KPa(PO4)2 (P-3) was studied in r2SCAN, where its in-plane (ab) hole effective mass equals 4.3 m_e and its hole mass parallel to the c-axis equals 3.5 m_e.

Within r²SCAN+rVV10, Ba(SCN)Cl·H2O (Pnma, no. 62) is found to have a hole effective mass along [100] of 4.5 m_e, a hole effective mass along b of 26 m_e and a hole mass parallel to the c-axis of 38 m_e.

Within r²SCAN+rVV10, C4H6CdClN3O3S (P-1, no. 2) is found to have a m_h* (2° from b) of 1.4 m_e and a m_h* (8° from a) of 9.4 m_e.

Sb2Te5 (C2/m, no. 12) was studied in r²SCAN+rVV10, where its hole mass 8° off the c-axis equals 0.21 m_e, its hole effective mass along b equals 0.34 m_e and its hole eff. mass (8° from bc-plane normal) equals 2.1 m_e.

IrCuBa2O6 (I4/m, no. 87) was studied in r2SCAN, where its in-plane (ab) hole effective mass equals 3.4 m_e and its hole mass parallel to the c-axis equals 18 m_e.

AlWReO8 (P3m1) was studied in r²SCAN+rVV10, where its in-plane (ab) hole effective mass equals 4.7 m_e and its hole mass parallel to the c-axis equals 6.2 m_e.

Within r²SCAN+U+rVV10, V2Br5Cl (P1, no. 1) is found to have a hole effective mass along [100] of 6.3 m_e and a m* of holes at 18° from the normal to (001) of 22 m_e.

Within r2SCAN, Al2Mg5Ca6Si11O36 (P1, no. 1) is found to have a m_h* (5° from b) of 12 m_e.